Calculated properties

transition-state theory on r2SCAN+rVV10 predicts that the reaction O-H* + Si(OH)(OtBu)3 → O-Si(OtBu)3* + H2O (Si(OH)(OtBu)3 = tris(tert-butoxy)(hydroxy)silane) on methylated a-SiO₂ (SiOCH model) with 2.8 Si-CH₃ and 1.4 OH per nm² (surface cell area 1.45 nm², p = 10 Pa) (remark: this method missed its lab check on sticking probabilities; one patch of a glass that a learned potential made; the slab may have a lower form; with estimated vibrations) has a log10 of the prefactor of the reaction from the adsorbed state in s⁻¹ at 250 °C of 11.8 and a log10 of the rate constant from the adsorbed state in s⁻¹ at 250 °C of -3.8. harmonic transition-state theory on r2SCAN+rVV10//rev-vdW-DF2 gives the surface reaction Mo(C₂H₅)I₃_ads → MoI₃_ads + C₂H₅_ads over Mo(110) (remark: the same calculation in rev-vdW-DF2 missed its lab check on barriers; a bond is so stretched that an adsorbate may be little more than its pieces; the barrier may be too low, as DFT didn't follow the whole path) a log10 of the reverse rate constant in s⁻¹ at 300 °C, per site at unit coverages of 5.5. optB88-vdW on rev-vdW-DF2 geometries gives an ordered monolayer of the silanetriol C11H26O3Si (O-H* + R-Si(OH)3 → O-Si(OH)2R* + H2O, R = undecyl) on hydroxylated α-Al2O3(0001), with 15.3 bridging OH per nm² (3.41 molecules per nm², 2 per cell) (remark: not checked against measurements; the silanes aren't cross-linked) a reaction energy per molecule relative to the uncoated surface and gas-phase molecules (negative = favorable) of -1.67 eV. scalar-relativistic LDA gives an isolated pair of neutral Co and Te atoms (lowest electronic state found, relative to the separate atoms) (remark: not checked against measurements) an interatomic potential at 1.3 Å of 36.19 eV, an interatomic potential at 1.4 Å of 21.70 eV, an interatomic potential at 1.5 Å of 12.07 eV, an interatomic potential at 1.6 Å of 5.805 eV, an interatomic potential at 1.8 Å of -1.029 eV and an interatomic potential at 2 Å of -3.617 eV.